DFT results

| formula | space group | system | functional | conduction band minimum below the vacuum level [eV] |
|---|---|---|---|---|
| Ba4Hf3O10 | I4/mmm | (100) surface, ending in Ba4Hf3O10 over Ba4Hf3O10, from the bulk band edges | DFT-r2SCAN | 0.51 |
| Cd3ZnO4 | Pmn21 | (100) surface, ending in O over 2 Cd, from the bulk band edges | DFT-HSE06 | 5.01 |